Simulation summary

With r²SCAN+rVV10, we obtain for the reaction Si-H* + Hf(NMe2)4 → Si-NMe2* + HfH(NMe2)3 (Hf(NMe2)4 = tetrakis(dimethylamido)hafnium) on β-Si3N4(0001) with 6.0 Si-H and 6.0 NH per nm² (1.50 nm² cell) (remark: not checked against measurements) a ΔE_rxn (separated reactants → adsorbed products) of -0.04 eV, an E(separated products) − E(separated reactants) of 0.26 eV and an E_des of the gaseous product of 0.30 eV. With optB88-vdW//r²SCAN+rVV10, we obtain for the reaction CoCp2 → C10H9Co* + H* (by C-H scission, with the H going to the surface's N; CoCp2 = bis(cyclopentadienyl)cobalt) on clean TiN(100) (surface cell area 1.16 nm²) (remark: not checked against measurements) a ΔE_rxn (separated reactants → adsorbed products) of -0.01 eV. With RPBE//r²SCAN+rVV10, we obtain for the reaction HfCp2Me2 → C12H15Hf* + H* (by C-H scission; HfCp2Me2 = bis(cyclopentadienyl)dimethylhafnium) on bare Mo(110) (1.12 nm² cell) (remark: not checked against measurements; other bonds change too) a ΔE_rxn (separated reactants → adsorbed products) of -0.68 eV. With HSE06-D3(BJ)//r²SCAN+rVV10, we obtain for the reaction RuCp2 → Ru(C5H5)* + C5H5* (RuCp2 = bis(cyclopentadienyl)ruthenium) on bare amorphous HfO2 (1.19 nm² cell) (remark: not checked against measurements; one patch of a glass that a learned potential made) a ΔE_rxn (separated reactants → adsorbed products) of -1.05 eV. With r²SCAN+rVV10, we obtain for the reaction C4H9S* + H2O → BuSH + OH* at a full inhibitor layer of butanethiol (bound by BuSH + OH* → C4H9S* + H2O; 3.8 per nm²) on disordered RuO2 layer on Ru(0001), with 3.8 OH per nm² (a model of ruthenium's native oxide) (1.57 nm² cell) (remark: this method missed its lab check on layers' densities and losses; one patch of a glass that a learned potential made) a ΔE_rxn (separated reactants → adsorbed products) of 0.67 eV, an E(separated products) − E(separated reactants) of 1.62 eV and an E_des of the gaseous product of 0.95 eV. Calculations on the reaction [C8H17O3P]H* + MoCl5 → [C8H17O3P]MoCl4* + HCl at a full inhibitor layer of octylphosphonic acid (bound by OctPO3H2 + OH* → PC8H18O3* + H2O; 4.1 per nm²), less one molecule per cell, on a-SiO₂ with a surface OH coverage of 4.1 per nm² (surface cell area 1.45 nm²) with rev-vdW-DF2//r²SCAN+rVV10 (remark: not checked against measurements; a chelated product may be lower; one patch of a glass that a learned potential made; the reference layer relaxed to a lower form; the slab has a lower form) yield an E(separated products) − E(separated reactants) of 1.09 eV. With r²SCAN+rVV10, we obtain for the reaction Ru(EtCp)2 → C14H17Ru* + H* (by C-H scission; Ru(EtCp)2 = bis(ethylcyclopentadienyl)ruthenium) on pristine Cu(100) (surface cell area 1.01 nm²) (remark: not checked against measurements) a ΔE_rxn (separated reactants → adsorbed products) of -1.18 eV. With HSE06-D3(BJ)//r²SCAN+rVV10, we obtain for the reaction [C4H12NSi]* + Ru(tmm)(CO)3 → [C4H12NSi]Ru(tmm)(CO)2* + CO (Ru(tmm)(CO)3 = tricarbonyl(trimethylenemethane)ruthenium) at a full inhibitor layer of bis(dimethylamino)dimethylsilane (bound by SiMe2(NMe2)2 + H* → SiC4H12N* + C2H7N; 2.0 per nm²), less one molecule per cell, on a-MoO₃ with 4.1 OH/nm² (Mo native oxide model) (surface cell area 1.46 nm²) (remark: not checked against measurements; one patch of a glass that a learned potential made) a ΔE_rxn (separated reactants → adsorbed products) of 0.54 eV and an E(separated products) − E(separated reactants) of 0.75 eV. With HSE06-D3(BJ)//r²SCAN+rVV10, we obtain for the reaction O-[C5H13O2Si]* + MoCl5 → O-MoCl4* + [C5H13O2Si]Cl* at a full inhibitor layer of trimethoxy(propyl)silane (bound by Si(nPr)(OMe)3 + H* → SiC5H13O2* + CH4O; 2.3 per nm²), less one molecule per cell, on hydroxylated monoclinic ZrO2(-111), with 4.5 bridging OH per nm² (1.33 nm² cell) (remark: not checked against measurements; other bonds change too) a ΔE_rxn (separated reactants → adsorbed products) of -3.02 eV. With HSE06-D3(BJ)//r²SCAN+rVV10, we obtain for the reaction Ru(tmm)(CO)3 → C7H5O3Ru* + H* (by C-H scission; Ru(tmm)(CO)3 = tricarbonyl(trimethylenemethane)ruthenium) at a full inhibitor layer of ethanol (bound by EtOH + OH* → C2H5O* + H2O; 5.7 per nm²) on wurtzite-type CoO(0001) surface with a bridging OH coverage of 5.7 nm⁻² (model of the native oxide of Co) (surface cell area 1.40 nm²) (remark: not checked against measurements; the inhibitors move aside, over an unknown barrier) a ΔE_rxn (separated reactants → adsorbed products) of 2.38 eV. Calculations on the reaction Ru(chd)(cymene·H)* + H2 → Ru(cymene·H)(H2)* + chd on amorphous WO3 with 4.1 OH per nm² (a model of tungsten's native oxide), carrying the product of O-H* + Ru(cymene)(chd) → O-Ru(chd)(cymene·H)* (surface cell area 1.46 nm²) with r²SCAN+rVV10 (remark: not checked against measurements; one patch of a glass that a learned potential made) yield an E(separated products) − E(separated reactants) of 0.85 eV. With HSE06-D3(BJ)//r²SCAN+rVV10, we obtain for the reaction GaCl3 → GaCl2* + Cl* at a full inhibitor layer of aniline (bound by aniline + OH* → C6H6N* + H2O; 4.5 per nm²), less one molecule per cell, on a-Al₂O₃ with a surface OH coverage of 7.2 per nm² (surface cell area 1.11 nm²) (remark: not checked against measurements; one patch of a glass that a learned potential made; the slab has a lower form) a ΔE_rxn (separated reactants → adsorbed products) of -1.62 eV. With rev-vdW-DF2//r²SCAN+rVV10, we obtain for the reaction RuO4 → RuO3* + O* at a full inhibitor layer of (dimethylamino)dimethyl(octyl)silane (bound by SiMe2(nOct)(NMe2) → SiC12H28N* + ½ H2; 1.9 per nm²) on pristine Ru(0001) (surface cell area 1.57 nm²) (remark: not checked against measurements; its electronic state is in doubt) a ΔE_rxn (separated reactants → adsorbed products) of -4.70 eV. Calculations on the reaction C6H9* + H2 → BuCCH + H* at a full inhibitor layer of 1-hexyne (bound by BuCCH → C6H9* + ½ H2; 5.4 per nm²) on pristine W(110) (surface cell area 1.48 nm²) with RPBE//r²SCAN+rVV10 (remark: r2SCAN+rVV10 missed its lab check on layers' densities and losses) yield a ΔE_rxn (separated reactants → adsorbed products) of -0.82 eV, an E(separated products) − E(separated reactants) of 0.77 eV, an overall reaction energy, separated reactants to separated products (annealed surface) of 0.55 eV and an E_des of the gaseous product of 1.60 eV. Calculations on the reaction Ru(dmbd)(CO)3 → Ru(dmbd)(CO)2* + CO* (Ru(dmbd)(CO)3 = tricarbonyl(2,3-dimethylbutadiene)ruthenium) on adsorbate-free (010) face of NiSi (Miller indices referred to the Pnma cell with b shortest) (surface cell area 1.13 nm²) with r²SCAN+rVV10 (remark: not checked against measurements; the slab has a lower form) yield a ΔE_rxn (separated reactants → adsorbed products) of -2.39 eV. Calculations on the reaction [C4H10O3P]* + Ru(tmm)(CO)3 → [C4H10O3P]Ru(tmm)(CO)2* + CO (Ru(tmm)(CO)3 = tricarbonyl(trimethylenemethane)ruthenium) at a full inhibitor layer of butylphosphonic acid (bound by BuPO3H2 → PC4H10O3* + ½ H2; 5.4 per nm²), less one molecule per cell, on pristine Co(0001) (surface cell area 1.47 nm²) with r²SCAN+rVV10 (remark: not checked against measurements; other bonds change too) yield an E(separated products) − E(separated reactants) of 2.71 eV. Calculations on the reaction C4H10O3P* + H2O → BuPO3H2 + OH* at a full inhibitor layer of butylphosphonic acid (bound by BuPO3H2 → PC4H10O3* + ½ H2; 5.2 per nm²) on clean c-TaN(100), distorted (surface cell area 1.54 nm²) with optB88-vdW//r²SCAN+rVV10 (remark: r2SCAN+rVV10 missed its lab check on layers' densities and losses; other bonds change too; the ideal slab's distortion is peculiar to this cell; the reference surface relaxed to a lower form) yield a ΔE_rxn (separated reactants → adsorbed products) of 0.07 eV.